{"formula": "tetragonal Mg3Pd2Ga", "sg": "P4/mmm", "xc": "r2SCAN", "Pd 4d PDOS per atom integrated over occupied states": 9.7, "normalized first moment of the occupied Pd 4d projected density of states about EF [eV]": -3.27, "Ga 4s PDOS per atom integrated over occupied states": 1.6, "normalized first moment of the occupied Ga 4s projected density of states about EF [eV]": -6.03, "Ga 4p PDOS per atom integrated over occupied states": 2.8, "normalized first moment of the occupied Ga 4p projected density of states about EF [eV]": -3.01}
{"formula": "monoclinic Ba2HgWO6", "sg": "C2/m", "xc": "r2SCAN", "Ba 5p PDOS per atom integrated over occupied states": 5.9, "VBM-referenced center of mass of the occupied Ba 5p partial DOS [eV]": -10.92, "Hg 5d PDOS per atom integrated over occupied states": 9.9, "VBM-referenced center of mass of the occupied Hg 5d partial DOS [eV]": -5.12, "W 5d PDOS per atom integrated over occupied states": 3.1, "VBM-referenced center of mass of the occupied W 5d partial DOS [eV]": -4.22}
{"formula": "monoclinic RhSbAs", "sg": "P21/c", "xc": "r2SCAN", "As 4s PDOS per atom integrated over occupied states": 1.7, "VBM-referenced center of mass of the occupied As 4s partial DOS [eV]": -11.18, "As 4p PDOS per atom integrated over occupied states": 3.4, "VBM-referenced center of mass of the occupied As 4p partial DOS [eV]": -3.51}
{"formula": "LaY3Cu4", "sg": "P4/mmm", "xc": "r2SCAN", "Cu 3d PDOS per atom integrated over occupied states": 9.7, "normalized first moment of the occupied Cu 3d projected density of states about EF [eV]": -3.12}